Relaxed structures from a DFT study of an O vacancy near the interface of Al2O3 on Ge(001)

They can include metastable forms and reference structures, such as a clean host or a free molecule. Learned potentials proposed many of the starting structures, and made any amorphous part.

A reaction's end (Al52Ge96H5O89, charge +1), relaxed in r2SCAN:
242
Lattice="11.3521 0 0 0 11.3521 0 0.9681 0.4424 29.8057" pbc="T T T"
O 8.501 8.758 0.09
Ge 5.002 10.591 0.412
Ge 2.042 1.958 0.52
Ge 4.383 4.237 0.488
Ge 7.456 1.437 0.683
Ge 10.573 4.903 0.727
Ge 1.06 6.557 0.82
Ge 7.442 7.453 0.844
Ge 9.857 9.719 0.887
Ge 3.339 0.335 1.893
Ge 5.959 2.95 1.92
Ge 0.273 3.051 1.902
Ge 3.06 5.754 1.958
Ge 5.807 8.818 1.968
Ge 8.833 5.871 2.108
Ge 0.221 8.488 2.08
Ge 8.75 0.084 2.186
Ge 1.731 10.149 3.217
Ge 4.44 7.283 3.328
Ge 10.256 1.584 3.377
Ge 7.315 4.434 3.368
Ge 4.614 1.62 3.5
Ge 1.733 4.324 3.458
Ge 7.307 10.025 3.535
Ge 10.166 7.252 3.628
Ge 0.336 0.171 4.766
Ge 8.776 3.004 4.778
Ge 5.909 5.886 4.771
Ge 3.058 8.714 4.758
Ge 5.959 0.157 4.906
Ge 3.137 2.973 4.899
Ge 0.294 5.77 4.869
Ge 8.745 8.678 4.968
Ge 10.187 4.392 6.249
Ge 4.53 4.465 6.244
Ge 1.67 7.279 6.232
Ge 4.489 10.087 6.237
Ge 10.224 10.148 6.239
Ge 1.703 1.555 6.278
Ge 7.389 1.599 6.267
Ge 7.312 7.234 6.295
Ge 3.111 0.142 7.682
Ge 8.811 0.193 7.683
Ge 0.253 2.989 7.662
Ge 5.948 3.033 7.654
Ge 8.774 5.82 7.662
Ge 3.104 5.874 7.654
Ge 5.903 8.69 7.671
Ge 11.599 8.694 7.653
Ge 4.527 1.596 9.078
Ge 10.21 1.602 9.111
Ge 1.67 4.443 9.069
Ge 7.374 4.417 9.086
Ge 4.5 7.282 9.089
Ge 10.167 7.276 9.079
Ge 1.674 10.097 9.072
Ge 7.347 10.114 9.075
Ge 5.955 5.869 10.449
Ge 5.965 0.207 10.512
Ge 11.644 0.181 10.484
Ge 3.063 2.988 10.487
Ge 8.774 3.007 10.513
Ge 11.611 5.881 10.496
Ge 3.068 8.689 10.489
Ge 8.742 8.687 10.51
Ge 4.523 4.448 11.805
Ge 10.211 4.43 11.895
Ge 1.647 7.329 11.95
Ge 7.306 7.26 11.944
Ge 4.479 10.127 11.863
Ge 10.189 10.154 11.857
Ge 1.656 1.579 11.977
Ge 7.392 1.603 11.975
Ge 3.127 5.847 13.224
Ge 5.905 3.086 13.272
Ge 8.782 5.821 13.305
Ge 5.844 8.729 13.304
Ge 11.565 8.813 13.345
Ge 8.903 0.207 13.366
Ge 11.531 2.981 13.379
Ge 3.105 11.486 13.375
Ge 1.771 4.396 14.627
Ge 7.345 10.137 14.612
Ge 4.634 1.538 14.691
Ge 4.402 7.279 14.734
Ge 10.139 7.34 14.683
Ge 7.42 4.347 14.753
Ge 1.587 10.22 14.899
Ge 10.092 1.741 14.997
Ge 11.718 5.938 15.847
Ge 6.173 6.069 15.917
Ge 6.427 0.543 15.96
Ge 3.097 2.853 16.048
Ge 8.506 8.585 16.048
Ge 2.703 8.426 16.182
Ge 11.861 0.64 16.342
Ge 7.945 2.491 16.346
O 7.336 7.278 16.648
O 1.407 7.124 16.905
O 1.74 1.961 17.006
H 11.01 5.214 17.01
O 6.38 3.111 17.366
H 5.928 11.557 17.354
O 3.462 9.186 17.529
O 9.075 9.385 17.48
O 3.569 3.514 17.639
O 5.67 5.818 17.65
H 11.444 11.403 17.697
O 8.716 2.294 18.046
O 6.387 9.158 18.226
Al 5.254 4.179 18.365
Al 6.415 7.314 18.462
Al 1.861 3.121 18.564
Al 0.984 6.658 18.631
Al 4.687 9.194 18.728
O 1.679 5.019 18.851
Al 7.064 2.378 18.965
O 11.435 2.981 19.004
Al 8.202 9.304 19.007
O 5.781 1.252 19.22
O 10.698 6.098 19.358
O 7.931 7.463 19.354
Al 9.865 2.165 19.536
O 4.953 7.659 19.556
O 1.407 8.02 19.55
O 6.647 3.93 19.703
O 4.391 4.707 19.805
O 9.995 8.865 20.011
O 4.417 10.393 19.986
Al 11.24 4.487 20.079
Al 9.478 7.17 20.11
O 7.683 10.603 20.074
O 2.483 2.979 20.247
Al 6 11.282 20.241
O 8.116 1.84 20.347
Al 2.757 4.869 20.368
O 10.265 0.633 20.55
Al 11.686 8.901 20.558
O 9.793 3.673 20.703
O 1.294 10.438 20.955
Al 5.66 4.376 21.114
O 3.133 6.411 21.243
Al 3.095 10.402 21.187
O 1.058 5.012 21.317
Al 4.623 7.446 21.303
Al 8.526 11.62 21.373
Al 8.427 3.059 21.622
O 5.79 6.085 21.614
Al 11.58 0.401 21.699
O 8.935 6.838 21.783
Al 2.73 2.347 21.894
O 11.519 7.67 21.93
O 3.444 0.611 22.046
O 3.541 8.902 22.044
O 6.276 11.514 22.003
O 4.576 3.278 22.061
Al 1.596 6.557 22.055
O 6.326 8.452 22.085
O 0.97 1.85 22.324
O 7.29 4.161 22.336
Al 7.182 6.918 22.261
O 8.825 1.615 22.589
O 8.5 10.296 22.697
Al 10.169 7.144 23.041
Al 4.921 0.574 23.085
Al 6.771 9.811 23.135
O 11.223 10.874 23.207
O 2.577 3.218 23.503
O 1.911 6.556 23.715
Al 4.307 3.443 23.814
Al 3.861 9.02 23.807
O 7.463 6.413 23.93
O 5.118 10.333 23.854
Al 9.726 10.23 24.033
Al 0.898 2.656 24.071
Al 7.139 4.554 24.092
O 10.468 5.784 24.177
O 9.983 8.436 24.196
O 4.83 1.807 24.324
Al 8.862 1.807 24.306
O 10.297 2.866 24.412
O 4.518 7.569 24.383
O 5.331 4.754 24.51
O 7.374 2.736 24.58
O 2.578 9.982 24.647
Al 1.032 10.883 24.596
Al 0.826 5.878 24.779
O 7.151 9.089 24.85
O 9.003 11.549 25.031
O 1.313 1.203 25.074
O 0.852 4.188 25.212
Al 9.979 4.378 25.379
Al 4.917 6.303 25.449
Al 7.669 7.429 25.374
O 8.195 4.692 25.649
O 11.196 10.038 25.614
Al 10.719 8.23 25.981
Al 5.171 1.456 26.076
O 12.015 6.955 26.168
O 6.568 11.707 26.203
Al 7.312 3.236 26.336
Al 6.426 9.946 26.291
O 9.054 7.615 26.433
Al 3.238 10.126 26.385
O 3.718 0.556 26.466
O 6.366 6.834 26.467
O 2.76 3.071 26.676
O 3.774 5.853 26.719
Al 2.123 1.416 26.795
O 5.657 2.978 26.817
Al 8.376 11.663 26.775
O 8.504 2.133 26.932
O 4.875 9.571 26.949
Al 0.91 3.807 26.995
O 2.758 8.48 26.965
O 10.449 4.032 27.054
O 1.687 10.943 27.24
Al 2.15 6.811 27.29
O 7.912 9.936 27.345
O 11.929 2.137 27.517
Al 11.255 10.555 27.474
Al 3.472 4.326 27.622
O 9.97 11.724 27.608
O 10.716 8.882 27.692
Al 10.131 2.261 27.788
O 1.779 5.068 27.878
Al 8.982 8.646 27.977
Al 6.408 6.797 28.28
Al 3.888 8.59 28.439
O 6.228 5.164 28.873
O 8.006 7.431 28.917
H 5.526 10.552 28.863
O 2.616 1.34 28.985
O 2.56 7.307 28.983
Al 2.134 11.019 29.014
O 5.265 7.776 29.061
H 10.954 5.087 29.158
O 11.768 10.789 29.323
O 9.6 2.608 29.445
O 3.95 3.76 29.372
O 3.303 9.899 29.455
O 7.303 0.763 29.651

A reaction's end (Al52Ge96H5O89, charge +1), relaxed in r2SCAN:
242
Lattice="11.3521 0 0 0 11.3521 0 0.9681 0.4424 29.8057" pbc="T T T"
O 8.498 8.752 0.081
Ge 4.99 10.589 0.402
Ge 2.034 1.961 0.515
Ge 4.377 4.239 0.49
Ge 7.447 1.433 0.677
Ge 10.559 4.893 0.72
Ge 1.048 6.546 0.817
Ge 7.433 7.449 0.835
Ge 9.852 9.714 0.884
Ge 3.322 0.324 1.887
Ge 5.943 2.937 1.917
Ge 0.252 3.038 1.899
Ge 3.041 5.738 1.964
Ge 5.787 8.807 1.957
Ge 8.813 5.857 2.1
Ge 0.202 8.471 2.081
Ge 8.729 0.07 2.181
Ge 1.709 10.131 3.214
Ge 4.421 7.269 3.324
Ge 10.232 1.565 3.375
Ge 7.294 4.419 3.365
Ge 4.592 1.606 3.498
Ge 1.708 4.305 3.459
Ge 7.283 10.009 3.529
Ge 10.142 7.234 3.625
Ge 0.303 0.141 4.762
Ge 8.746 2.98 4.775
Ge 5.879 5.862 4.768
Ge 3.029 8.69 4.755
Ge 5.928 0.134 4.904
Ge 3.107 2.947 4.901
Ge 0.263 5.746 4.869
Ge 8.714 8.653 4.964
Ge 4.499 4.44 6.247
Ge 10.154 4.363 6.248
Ge 1.64 7.252 6.232
Ge 4.455 10.061 6.235
Ge 10.188 10.117 6.244
Ge 1.668 1.519 6.269
Ge 7.355 1.573 6.267
Ge 7.281 7.207 6.29
Ge 8.765 0.159 7.687
Ge 11.567 2.946 7.653
Ge 5.907 2.998 7.66
Ge 3.065 5.84 7.66
Ge 8.731 5.783 7.659
Ge 5.864 8.655 7.664
Ge 11.559 8.652 7.659
Ge 3.063 11.455 7.682
Ge 4.47 1.556 9.076
Ge 10.17 1.566 9.11
Ge 1.631 4.388 9.062
Ge 7.332 4.385 9.09
Ge 10.128 7.221 9.083
Ge 4.465 7.253 9.091
Ge 1.63 10.054 9.081
Ge 7.293 10.077 9.076
Ge 5.885 0.157 10.514
Ge 3.012 2.941 10.5
Ge 8.731 2.967 10.511
Ge 5.903 5.829 10.457
Ge 11.563 5.794 10.496
Ge 3.022 8.64 10.5
Ge 8.694 8.64 10.494
Ge 11.593 11.491 10.49
Ge 4.468 4.405 11.818
Ge 10.135 10.095 11.845
Ge 7.32 1.564 11.94
Ge 10.168 4.354 11.932
Ge 1.611 7.23 11.928
Ge 7.263 7.224 11.94
Ge 4.397 10.093 11.902
Ge 1.599 1.532 11.997
Ge 5.875 3.057 13.269
Ge 3.07 5.769 13.268
Ge 8.732 5.776 13.301
Ge 5.778 8.671 13.301
Ge 11.536 8.714 13.278
Ge 8.792 11.495 13.312
Ge 11.447 2.857 13.446
Ge 2.992 11.437 13.437
Ge 7.245 10.115 14.599
Ge 4.598 1.508 14.683
Ge 1.669 4.325 14.679
Ge 10.106 7.299 14.653
Ge 7.407 4.298 14.765
Ge 4.37 7.223 14.753
Ge 1.387 10.132 14.9
Ge 10.043 1.467 15.011
Ge 11.669 5.934 15.886
Ge 6.191 6.058 15.923
Ge 6.394 0.549 15.974
Ge 8.495 8.602 15.986
Ge 3.171 2.916 16.07
Ge 2.68 8.434 16.146
Ge 8.025 2.425 16.307
O 7.35 7.299 16.628
Ge 11.304 11.342 16.651
O 1.386 7.124 16.907
H 10.959 5.239 17.064
O 1.936 1.867 17.24
H 5.843 11.528 17.337
O 6.421 3.137 17.369
O 9.101 9.459 17.398
H 2.449 1.095 17.529
O 3.477 9.218 17.477
O 3.631 3.632 17.637
O 5.719 5.853 17.67
O 8.768 2.305 18.035
O 6.414 9.198 18.198
Al 5.32 4.221 18.382
Al 6.451 7.358 18.448
Al 1.927 3.234 18.629
Al 1.026 6.704 18.644
Al 4.701 9.226 18.688
Al 7.107 2.408 18.945
O 1.755 5.089 18.881
O 11.49 3.065 19.006
Al 8.243 9.357 18.956
O 5.811 1.294 19.225
O 7.984 7.523 19.312
O 10.743 6.146 19.375
Al 9.916 2.205 19.522
O 4.987 7.708 19.545
O 1.462 8.071 19.552
O 6.702 3.956 19.715
O 4.444 4.742 19.825
O 4.433 10.433 19.948
O 10.043 8.921 19.963
O 7.722 10.637 20.048
Al 11.267 4.542 20.113
Al 9.517 7.23 20.098
Al 6.032 11.308 20.224
O 8.158 1.866 20.332
O 2.537 3.042 20.285
Al 2.82 4.933 20.408
O 10.314 0.676 20.545
Al 11.726 8.957 20.54
O 9.828 3.704 20.707
O 1.334 10.488 20.947
Al 5.713 4.406 21.126
Al 3.133 10.443 21.178
O 1.098 5.073 21.334
O 3.183 6.469 21.272
Al 4.68 7.5 21.301
Al 8.569 11.65 21.354
Al 8.451 3.084 21.608
O 5.838 6.124 21.601
Al 11.62 0.443 21.703
O 8.968 6.893 21.767
Al 2.774 2.387 21.918
O 11.545 7.729 21.916
O 3.482 0.649 22.04
O 3.583 8.952 22.041
O 6.3 11.526 21.99
O 4.618 3.313 22.078
Al 1.632 6.628 22.06
O 6.353 8.486 22.076
O 1.011 1.889 22.332
O 7.323 4.191 22.334
Al 7.22 6.956 22.259
O 8.849 1.642 22.58
O 8.534 10.323 22.68
Al 10.202 7.182 23.032
Al 4.956 0.602 23.082
Al 6.802 9.846 23.126
O 11.255 10.909 23.205
O 2.614 3.253 23.524
O 1.918 6.624 23.723
Al 4.345 3.468 23.831
Al 3.889 9.055 23.808
O 7.498 6.442 23.922
O 5.151 10.364 23.857
Al 9.756 10.26 24.025
Al 0.929 2.685 24.082
Al 7.169 4.585 24.09
O 10.49 5.812 24.163
O 10.008 8.467 24.192
O 4.856 1.826 24.329
Al 8.885 1.834 24.298
O 10.321 2.891 24.409
O 4.541 7.598 24.376
O 5.362 4.787 24.514
O 7.397 2.764 24.57
Al 1.056 10.912 24.603
O 2.604 10.011 24.65
Al 0.843 5.91 24.775
O 7.175 9.111 24.84
O 9.02 11.573 25.022
O 1.335 1.232 25.085
O 0.869 4.221 25.213
Al 10.001 4.404 25.375
Al 4.93 6.332 25.449
Al 7.687 7.453 25.371
O 8.217 4.717 25.646
O 11.213 10.066 25.611
Al 10.733 8.255 25.978
Al 5.189 1.471 26.081
O 12.023 6.977 26.17
O 6.585 11.724 26.199
Al 7.33 3.257 26.326
Al 6.442 9.963 26.282
O 9.072 7.632 26.426
Al 3.255 10.146 26.391
O 3.735 0.576 26.477
O 6.381 6.856 26.462
O 2.769 3.094 26.683
O 3.783 5.875 26.716
Al 2.141 1.437 26.82
O 5.677 2.996 26.81
Al 8.391 11.681 26.767
O 8.52 2.152 26.921
O 4.891 9.585 26.941
Al 0.921 3.828 26.997
O 2.769 8.501 26.971
O 10.461 4.053 27.052
O 1.697 10.958 27.243
Al 2.155 6.833 27.291
O 7.928 9.95 27.336
O 11.938 2.161 27.525
Al 11.264 10.575 27.473
Al 3.478 4.352 27.627
O 9.981 11.744 27.606
O 10.726 8.904 27.688
Al 10.139 2.281 27.789
O 1.787 5.092 27.879
Al 8.992 8.658 27.975
Al 6.408 6.808 28.276
Al 3.89 8.601 28.448
H 5.523 10.557 28.848
O 6.213 5.176 28.871
O 8.008 7.435 28.902
O 2.62 1.347 28.971
O 2.558 7.323 28.988
Al 2.135 11.025 29.018
H 10.946 5.08 29.148
O 5.269 7.789 29.06
O 11.77 10.798 29.328
O 9.591 2.615 29.445
O 3.945 3.766 29.372
O 3.308 9.911 29.462
O 7.293 0.762 29.639

A reaction's end (Al52Ge96H5O89, charge +1), relaxed in r2SCAN:
242
Lattice="11.3521 0 0 0 11.3521 0 0.9681 0.4424 29.8057" pbc="T T T"
O 8.512 8.768 0.078
Ge 5.019 10.588 0.419
Ge 2.058 1.955 0.499
Ge 4.399 4.232 0.474
Ge 7.483 1.428 0.694
Ge 10.582 4.893 0.716
Ge 1.068 6.547 0.809
Ge 7.456 7.459 0.835
Ge 9.874 9.724 0.877
Ge 3.348 0.331 1.884
Ge 5.974 2.945 1.91
Ge 0.284 3.039 1.885
Ge 3.072 5.745 1.943
Ge 5.82 8.812 1.97
Ge 8.844 5.866 2.095
Ge 0.234 8.481 2.067
Ge 8.764 0.07 2.197
Ge 1.745 10.139 3.208
Ge 4.452 7.269 3.318
Ge 10.274 1.573 3.37
Ge 1.744 4.311 3.441
Ge 7.329 4.427 3.359
Ge 4.627 1.612 3.491
Ge 7.32 10.009 3.538
Ge 10.178 7.244 3.616
Ge 3.07 8.7 4.747
Ge 0.35 0.158 4.759
Ge 8.791 2.991 4.765
Ge 5.918 5.874 4.763
Ge 5.97 0.146 4.9
Ge 3.146 2.962 4.888
Ge 0.306 5.756 4.855
Ge 8.757 8.659 4.966
Ge 10.202 4.375 6.239
Ge 4.538 4.452 6.234
Ge 1.683 7.263 6.22
Ge 4.502 10.07 6.229
Ge 10.236 10.134 6.23
Ge 1.717 1.54 6.27
Ge 7.405 1.587 6.257
Ge 7.322 7.216 6.291
Ge 5.957 3.018 7.638
Ge 3.113 5.858 7.649
Ge 0.258 8.675 7.639
Ge 3.123 0.125 7.673
Ge 8.822 0.174 7.676
Ge 0.265 2.97 7.658
Ge 8.781 5.793 7.651
Ge 5.913 8.671 7.666
Ge 4.546 1.576 9.063
Ge 10.22 1.581 9.108
Ge 1.687 4.419 9.067
Ge 7.374 4.398 9.078
Ge 10.177 7.25 9.056
Ge 4.511 7.261 9.087
Ge 1.685 10.076 9.059
Ge 7.358 10.094 9.069
Ge 5.975 0.189 10.505
Ge 3.096 2.967 10.481
Ge 8.762 2.974 10.499
Ge 5.963 5.847 10.456
Ge 11.611 5.853 10.48
Ge 8.748 8.646 10.491
Ge 3.078 8.673 10.479
Ge 11.657 11.506 10.478
Ge 4.559 4.405 11.827
Ge 10.198 10.104 11.829
Ge 10.175 4.421 11.866
Ge 1.654 7.3 11.924
Ge 4.485 10.114 11.853
Ge 1.694 1.546 11.96
Ge 7.39 1.582 11.985
Ge 7.315 7.24 11.954
Ge 3.132 5.817 13.194
Ge 5.921 3.041 13.34
Ge 11.539 2.972 13.291
Ge 8.753 5.77 13.331
Ge 5.87 8.742 13.296
Ge 11.564 8.764 13.322
Ge 8.861 11.46 13.33
Ge 3.156 11.484 13.393
Ge 1.727 4.381 14.568
Ge 4.432 7.251 14.679
Ge 10.123 7.315 14.672
Ge 7.257 10.202 14.688
Ge 4.727 1.446 14.797
Ge 10.207 1.583 14.844
Ge 7.471 4.25 14.848
Ge 1.621 10.155 14.851
Ge 11.704 5.916 15.841
Ge 3.001 2.778 15.933
Ge 6.206 6.055 15.868
Ge 8.487 8.592 16.014
Ge 2.721 8.368 16.148
Ge 8.245 2.256 16.179
Ge 0.53 0.532 16.303
Ge 6.392 0.455 16.365
O 7.34 7.257 16.651
O 1.418 7.085 16.896
O 1.697 1.892 16.974
H 11.025 5.179 17.016
O 3.376 3.58 17.516
O 3.44 9.17 17.501
O 9.084 9.359 17.461
O 6.123 3.204 17.594
O 5.538 5.906 17.577
H 11.364 11.351 17.645
O 8.752 2.461 17.949
Al 4.928 4.302 18.137
O 6.376 9.16 18.214
Al 6.408 7.323 18.424
Al 1.808 3.128 18.525
Al 0.993 6.634 18.629
Al 4.668 9.175 18.686
H 5.024 1.329 18.77
Al 7.108 2.537 18.888
O 1.725 5.023 18.862
O 11.433 2.978 19.002
Al 8.248 9.261 18.998
O 7.927 7.433 19.328
O 5.782 1.297 19.358
O 10.709 6.07 19.376
Al 9.865 2.149 19.517
O 4.945 7.665 19.547
O 1.411 8.007 19.536
O 4.497 4.633 19.774
O 4.41 10.423 19.921
O 9.991 8.828 20
O 8.156 1.693 20.14
O 6.99 3.813 20.11
Al 11.206 4.456 20.114
Al 9.465 7.129 20.111
O 7.69 10.538 20.075
O 2.532 2.937 20.185
Al 6.039 11.156 20.274
Al 2.812 4.816 20.352
O 10.3 0.615 20.554
Al 11.687 8.866 20.554
O 9.75 3.633 20.666
O 1.305 10.41 20.942
Al 5.703 4.391 21.169
O 3.143 6.371 21.21
Al 3.098 10.399 21.166
O 1.079 4.938 21.316
Al 4.617 7.447 21.291
Al 8.569 11.639 21.323
Al 8.188 3.15 21.39
O 5.777 6.107 21.606
Al 11.612 0.382 21.688
O 8.925 6.826 21.786
Al 2.718 2.355 21.881
O 11.526 7.625 21.918
O 3.441 0.612 22.018
Al 1.6 6.493 22.04
O 3.567 8.904 22.015
O 6.234 11.485 21.988
O 4.536 3.332 22.053
O 6.352 8.458 22.091
O 0.975 1.849 22.291
Al 7.176 6.898 22.293
O 8.623 1.712 22.46
O 7.286 4.238 22.463
O 8.511 10.34 22.682
Al 10.161 7.14 23.041
Al 4.9 0.568 23.087
Al 6.787 9.822 23.137
O 11.233 10.88 23.195
O 2.559 3.214 23.495
O 1.926 6.503 23.696
Al 4.285 3.468 23.819
Al 3.866 9.025 23.793
O 5.115 10.336 23.856
O 7.451 6.445 23.972
Al 9.729 10.257 24.033
Al 0.875 2.655 24.053
Al 8.806 1.85 24.173
Al 7.136 4.573 24.172
O 10.462 5.789 24.179
O 9.983 8.452 24.177
O 4.827 1.826 24.298
O 10.275 2.859 24.355
O 4.515 7.574 24.364
O 5.309 4.769 24.534
O 2.576 9.981 24.628
Al 1.032 10.887 24.591
O 7.357 2.74 24.651
Al 0.82 5.873 24.773
O 7.163 9.128 24.852
O 8.995 11.619 24.98
O 1.305 1.208 25.059
O 0.823 4.179 25.201
Al 9.978 4.356 25.367
Al 7.666 7.471 25.39
Al 4.918 6.326 25.452
O 11.18 10.052 25.595
O 8.201 4.697 25.697
Al 10.722 8.238 25.972
Al 5.17 1.481 26.057
O 12.023 6.965 26.15
O 6.566 11.735 26.188
Al 6.434 9.979 26.299
O 3.722 0.561 26.429
Al 7.31 3.241 26.396
O 9.059 7.644 26.432
Al 3.249 10.128 26.372
O 6.362 6.869 26.472
O 2.766 3.075 26.635
O 3.783 5.862 26.72
Al 8.385 11.708 26.743
Al 2.131 1.42 26.777
O 5.624 3.005 26.827
O 2.775 8.478 26.946
O 4.885 9.585 26.95
Al 0.917 3.801 26.985
O 10.452 4.007 27.044
O 8.462 2.147 27.059
O 1.697 10.941 27.22
Al 2.16 6.808 27.279
O 7.931 9.973 27.331
O 11.951 2.137 27.524
Al 11.264 10.567 27.46
Al 3.502 4.312 27.592
O 9.991 11.742 27.557
O 10.731 8.896 27.682
Al 10.143 2.26 27.805
O 1.794 5.061 27.856
Al 8.993 8.678 27.976
Al 6.411 6.812 28.283
Al 3.887 8.592 28.434
O 6.253 5.172 28.866
O 8.007 7.458 28.905
H 5.541 10.549 28.87
O 2.648 1.34 28.956
O 2.55 7.317 28.97
Al 2.14 11.027 28.998
H 10.969 5.087 29.143
O 5.257 7.775 29.067
O 11.772 10.81 29.309
O 3.966 3.758 29.353
O 3.301 9.903 29.445
O 9.674 2.577 29.489
O 7.324 0.755 29.665
